r2SCAN+rVV10 gives the etch step F2(g) → 2 F (together on the site's own Ge), with the surface's Ge-Ge and Ge-Ge parted, and Ge-Ge formed (the first reaction of F2 near the Ge-H end group's bond of (*Ge)(*GeH)2GeH) on (110) surface of germanium with every outermost atom terminated by a single hydrogen atom (1.36 nm² supercell) a zero-point vibrational energy (ZPVE) contribution to the reaction energy from isolated reactants to product of 0.05 eV. r2SCAN+rVV10 gives the reaction F* + H* → HF(g) (recombinative desorption) at two top atoms that face each other across a trough (Si-F and Si-H) on otherwise H-covered Si(110) (1.25 nm² cell) a ΔZPE of reaction (to separated products) of -0.04 eV.